{"formula": "clean (110) facet of Mo", "case": "MoCl5 adsorbed on a full inhibitor layer of 2,2,6,6-tetramethyl-3,5-heptanedione (enol) (bound by Hthd → C11H19O2* + ½ H2; 1.3 per nm²), less one molecule per cell,, A = 1.54 nm², P = 10 Pa", "xc": "transition-state theory on optB88-vdW//r2SCAN+rVV10", "remark": "not checked against measurements; its electronic state is in doubt; with estimated vibrations", "log10 of the equilibrium site occupancy (fraction of sites) by the intact molecule at 400 °C, neglecting reactions": 0.0}
{"formula": "clean (111) facet of Cu", "case": "(cyclopentadienyl)tris(dimethylamido)hafnium adsorbed on a full inhibitor layer of HCOOH (bound by HCOOH → CHO2* + ½ H2; 6.7 per nm²), A = 1.48 nm², P = 10 Pa", "xc": "transition-state theory on optB88-vdW//r2SCAN+rVV10", "remark": "not checked against measurements; with estimated vibrations", "log10 of the equilibrium site occupancy (fraction of sites) by the intact molecule at 250 °C, neglecting reactions": -5.0}
{"formula": "pristine (100) surface of TiN", "case": "tricarbonyl(trimethylenemethane)ruthenium adsorbed on a full inhibitor layer of ethanethiol (bound by EtSH → C2H5S* + ½ H2; 5.0 per nm²), less one molecule per cell,, A = 1.78 nm², P = 10 Pa", "xc": "transition-state theory on rev-vdW-DF2//r2SCAN+rVV10", "remark": "not checked against measurements; with estimated vibrations", "log10 of the equilibrium site occupancy (fraction of sites) by the intact molecule at 250 °C, neglecting reactions": -6.9}
{"formula": "a-SiO2 with an OH site density of 4.1 sites/nm²", "case": "butanethiol adsorbed, A = 1.45 nm², P = 10 Pa", "xc": "transition-state theory on HSE06-D3(BJ)//r2SCAN+rVV10", "remark": "not checked against measurements; one patch of a glass that a learned potential made; the slab has a lower form", "log10 of the equilibrium site occupancy (fraction of sites) by the intact molecule at 250 °C, neglecting reactions": -4.3}
{"formula": "AlN(0001) with 3/4 ML NH2 and 1/4 ML NH3 on the top-layer Al atoms", "case": "tetrakis(tert-butoxo)hafnium adsorbed, A = 1.00 nm², P = 10 Pa", "xc": "transition-state theory on optB88-vdW//r2SCAN+rVV10", "remark": "not checked against measurements; crowded by its periodic images; the polar slab has an unscreened field", "log10 of the equilibrium site occupancy (fraction of sites) by the intact molecule at 250 °C, neglecting reactions": -1.9}
{"formula": "a-Al2O3 with an OH site density of 7.2 sites/nm²", "case": "bis(cyclopentadienyl)dimethylhafnium adsorbed, A = 1.11 nm², P = 10 Pa", "xc": "transition-state theory on r2SCAN+rVV10", "remark": "not checked against measurements; includes a surface proton's move; one patch of a glass that a learned potential made; the slab has a lower form", "log10 of the equilibrium site occupancy (fraction of sites) by the intact molecule at 250 °C, neglecting reactions": -7.2}
{"formula": "clean (0001) facet of Ru", "case": "p-toluidine adsorbed, A = 1.01 nm², P = 10 Pa", "xc": "transition-state theory on optB88-vdW//r2SCAN+rVV10", "remark": "not checked against measurements", "log10 of the equilibrium site occupancy (fraction of sites) by the intact molecule at 250 °C, neglecting reactions": 0.0}
{"formula": "amorphous Si3N4 with 4.3 NH2 and 4.3 NH per 100 Å² of surface", "case": "Mo(CO)6 adsorbed on a full inhibitor layer of acetylacetone (enol) (bound by Hacac + NH2* → C5H7O2* + NH3; 3.4 per nm²), A = 1.16 nm², P = 10 Pa", "xc": "transition-state theory on ωB97M-V//r2SCAN+rVV10", "remark": "not checked against measurements; one patch of a glass that a learned potential made; the slab has a lower form; with estimated vibrations", "log10 of the equilibrium site occupancy (fraction of sites) by the intact molecule at 250 °C, neglecting reactions": -8.2}